First-principles data

With DFT (LDA), we obtain for Zr4N3O (Cmmm) (remark: doubtful: it includes the strain energy of another functional's geometry) a formation energy of -2.36 eV/atom.
With hybrid DFT (HSE06), we obtain for the (10-10) surface of La6RhSn2 (P-62m) (14.7 Å film) a density of states within about 0.2 eV of the Fermi level of 0.827 states/eV per atom.
With r2SCAN+rVV10, we obtain for a (100)-oriented surface of TiCoGe2 (P4/nmm) (5.5 Å film) a work function of 4.52 eV.
With HISS, we obtain for La3SmN4 (Pm-3m) a magnetic moment of 0.62 μB/atom.
With PBEsol+D3, we obtain for a (010)-oriented surface of MgZnS2 (Pmc2_1) (6.8 Å film) (remark: doubtful: it includes the strain energy of another functional's geometry) a surface energy of 0.79 J/m2.
Calculations on the (11-20) surface of IrNiSi4 (R-3m) (5.9 Å film) with DFT-PBEsol yield a work function of 4.92 eV.
With DFT (r2SCAN), we obtain for Ba5Sr3Ca2Zn2 (Imm2) a transverse speed of sound in a polycrystal of 1.546 km/s and an elastic Debye temperature of 140.3 K.
With DFT-PBEsol, we obtain for sodium substituting for gallium (Na_Ga) in chalcopyrite CuGaSe2 (I-42d) (1 in 10) (remark: doubtful) a net spin moment of the cell of 0.230 μB and a largest spin moment on one atom of 0.011 μB.
Calculations on a (100)-oriented surface of MgPt2In (I4/mmm) (8.3 Å film) with hybrid DFT (HSE06) yield a theoretical band gap of 0.00 eV.
Calculations on the (100) surface of MgTaRh2 (I4/mmm) (8.4 Å film) with DFT (r2SCAN) yield a work function of 4.43 eV.
Calculations on Al substituting for Si (next to 4 Mo, 1 Si and 4 Ti) in Ti2Mo3Si4 (P21/c) (1 in 16) with PET-OMat-S (machine-learned potential) yield a substitution energy of 0.67 eV.
Calculations on C14 HfMn2 (P6_3/mmc) with PBEsol+DMFT yield a largest lasting moment of a d shell in the paramagnet of 0.975 μB and a largest instantaneous moment of a d shell of 2.281 μB.
With PET-OMat-S (machine-learned potential), we obtain for a neutral carbon interstitial defect (C_i) in VWRh6 (P-6m2) (24-atom cell, from the pure elements) a formation energy of 1.50 eV.
With OFR2, we obtain for W substituting for Ti in TiTa5 (P21/m) (1 in 4) a density of states within about 0.4 eV of the Fermi level of 1.372 states/eV per atom.
Calculations on germanium substituting for silicon (Ge_Si) in Cr3Si-type Nb3Si (1 in 8) with SG4 (remark: doubtful: it includes the strain energy of another functional's geometry) yield a substitution energy of 0.35 eV.
Calculations on ZrSnS2Se2 (P3m1) with r2SCAN+D3(BJ) yield a lattice constant a of 3.735 Å and a lattice constant c of 12.08 Å.